DFT results

With r²SCAN, we obtain for Al2Te2Se in Imm2 a lowest antisite pair formation energy of 4.62 eV. Calculations on OsIn31P32 (osmium indium phosphide) in P-43m, cubic with r²SCANh yield a V/N of 26 A^3/atom. Calculations on ZnGa8V7O24 (zinc gallium vanadium oxide) in P-3m1, trigonal with HSE (remark: the magnetic order is undecided) yield a net magnetic moment μ of 0.3 Bohr magnetons per atom. Calculations on Y3Mg2Pd3 in P63/mcm with r²SCAN yield a bulk elastic modulus of 65 GPa. Calculations on Pd2Si (palladium silicide) in P-62m, hexagonal with GGA-PBEsol yield a modulus of rigidity (G) of 56 GPa and a Young's modulus of elasticity of 155 GPa. With r²SCAN, we obtain for the (101) surface of intermetallic CeFe4Al8 in I4/mmm, tetragonal a γ_surf of 1.8 J/m2. With r²SCAN, we obtain for Ca2MnTaO6 in P21/m a net magnetic moment μ of 0.0 Bohr magnetons per atom. Calculations on a Mn substitutional on In in AgMg2InTe4 (silver magnesium indium telluride) in I-42m, tetragonal with r²SCAN+rVV10, against HSE06's band edges yield an E_A − E_V of 0.25 eV, an ionisation energy of the defect's deepest level with respect to the closer band edge of 0.25 eV, a defect luminescence band maximum of 1.70 eV and a classical barrier for nonradiative carrier capture of 7.12 eV. With r²SCAN, we obtain for HfSe in P4/nmm a formation energy from the elements of -1.2 eV per atom. Calculations on the (11-20) surface of Zr2ZnAl3 in R-3m with r²SCAN yield a work function of 4.2 eV. With r²SCAN, we obtain for CrBe8Ge3Si4P16 in I-4, tetragonal a ρ of 2.89 g cm⁻³, a formation energy with respect to competing phases of 47 meV atom⁻¹ and a cohesive energy per atom of 4.07 eV per atom. With r²SCAN, we obtain for Mg5Au4Ge (magnesium gold germanide) in P4/mmm, tetragonal a ρ of 9.17 g cm⁻³, a formation energy with respect to competing phases of 46 meV atom⁻¹, a cohesive energy per atom of 3.11 eV per atom and a total DOS at the Fermi energy of 0.26 per eV per atom. With rev-vdW-DF2, we obtain for SnBrF in P4/nmm a formation energy from the elements of -1.6 eV per atom. With r²SCAN+rVV10, we obtain for the (10-10) surface of Cd3In2Se6 (cadmium indium selenide) in R3, rhombohedral a γ_surf of 0.5 J/m2. With r²SCAN+rVV10, we obtain for Y4BS3 in R-3m, rhombohedral a formation energy from the elements of -1.8 eV per atom. With r²SCAN+rVV10, we obtain for the (110) surface of Cs3AgSn4 in Pmmn a γ_surf of 0.3 J/m2. With GGA-PBEsol, we obtain for the (110) surface of intermetallic Pd2Ag2Al in I4/mmm, tetragonal a work function of 4.6 eV. Calculations on HfCuGa in P63/mmc with r²SCAN yield a formation energy from the elements of -0.4 eV per atom. With r²SCAN+U (on a learned potential's structures, which DFT didn't relax again where its forces were small, with any size correction from that potential's own relaxations), we obtain for La2NiTiO6 (lanthanum nickel titanium oxide) in P21/c, monoclinic (ion: O, by: vacancy, directions: 3) (remark: here with no correction for the supercell's size) an activation barrier for oxygen vacancy migration in three dimensions of 0.93 eV. With r²SCAN, we obtain for Tb2SeS in R3m, rhombohedral (remark: 4f levels left out) a theoretical bandgap energy of 0.0 eV. With r²SCAN, we obtain for K2AuAs (potassium gold arsenide) in Cmcm, orthorhombic a bulk elastic modulus of 23 GPa. Calculations on Zn3(BO3)(PO4) in Pna21 with evGW0 yield a theoretical bandgap energy of 6.6 eV. With RPBE, we obtain for the (201) surface of Sc3InS (scandium indium sulfide) in Pnma, orthorhombic (remark: on the In side of (201), with the saddle 0.11 eV below the gas) a dissociative adsorption barrier of gas-phase H2 (RPBE) of 0.00 eV. Calculations on BaNb2O6 (barium niobium oxide) in Pbam, orthorhombic with r²SCAN yield a bulk elastic modulus of 129 GPa.